Q: What does MS0 give for tin on the phosphorus site (Sn_{P}) in HfP2S6 (Fdd2) (1 in 8) (remark: doubtful: it includes the strain energy of another functional's geometry)?
A: The ΔE_sub is 1.93 eV.

Task: estimate the HSE06 hybrid DFT result for cadmium on the mercury site (Cd_{Hg}) (site 2 of 2) in Hg2Zn4S3Se3 (P3m1) (1 in 8).
Answer: ΔE_sub -1.04 eV

Task: estimate the r2SCAN meta-GGA result for palladium on the nickel site (Pd_{Ni}) in NiZnAs (F-43m) (1 in 8).
Answer: ΔE_sub -0.08 eV

Task: estimate the r²SCAN+rVV10+SOC result for iridium on the palladium site (Ir_{Pd}) (site 1 of 3) in Pd4Ni2Ge2Si (Amm2) (1 in 16) (remark: doubtful: it includes the strain energy of another functional's geometry).
Answer: ΔE_sub 0.65 eV

Q: What does DFT (PBEsol) give for Nb substituting for Sc in 2H-ScCuO2 (P63/mmc) (1 in 8)?
A: The ΔE_sub is 4.39 eV.

Task: estimate the SevenNet-0+D3(BJ) (machine-learned potential) result for Be substituting for Cu in MgCu2SiSe4 (Pmn21) (1 in 8).
Answer: ΔE_sub -0.71 eV

Task: estimate the r2SCAN meta-GGA result for silver on the titanium site (Ag_{Ti}) (6-fold site) in Ti2Ni (Fd-3m) (1 in 16).
Answer: ΔE_sub 1.31 eV

Task: estimate the r²SCAN+rVV10 result for Ni substituting for Fe in FePd6In (P4/mmm) (1 in 4) (remark: doubtful: it includes the strain energy of another functional's geometry).
Answer: ΔE_sub 0.87 eV

Q: What does r2SCAN meta-GGA give for niobium on the uranium site (Nb_{U}) in Na4UO5 (I4/m) (1 in 4) (remark: doubtful)?
A: The ΔE_sub is 4.94 eV.

Task: estimate the SevenNet-0 (machine-learned potential) result for iridium on the silicon site (Ir_{Si}) in sinoite (disilicon dinitride oxide) (1 in 24).
Answer: ΔE_sub 7.26 eV

Q: What does r2SCAN meta-GGA give for nickel on the platinum site (Ni_{Pt}) (site 2 of 3) in FePt5 (C2/m) (1 in 40) (remark: doubtful)?
A: The ΔE_sub is 0.10 eV.

Q: What does DFT (PBEsol) give for nickel on the iron site (Ni_{Fe}) (site 1 of 2) in iron(II,III) oxide (Amm2) (1 in 18) (remark: doubtful: it relaxed to a cell whose proportions differ from the given one's by over 8%)?
A: The ΔE_sub is 0.93 eV.

Q: What does HSE06 hybrid DFT give for germanium on the gallium site (Ge_{Ga}) (next to 4 Sb) in InGa3P2Sb2 (P-4m2) (1 in 12)?
A: The ΔE_sub is 1.41 eV.

Q: What does PET-MAD-S 1.6 (machine-learned potential) give for chlorine on the arsenic site (Cl_{As}) (8-fold site) in tungsten diarsenide (C2/m) (1 in 24)?
A: The ΔE_sub is 1.32 eV.

Q: What does DFT (PBEsol) give for selenium on the tantalum site (Se_{Ta}) in wolframite-type scandium tantalate (1 in 4)?
A: The ΔE_sub is 9.03 eV.

Q: What does rMS-RPBEl give for lead on the copper site (Pb_{Cu}) in Cu3Au-type PtCu3 (1 in 24) (remark: doubtful: it includes the strain energy of another functional's geometry)?
A: The ΔE_sub is 0.54 eV.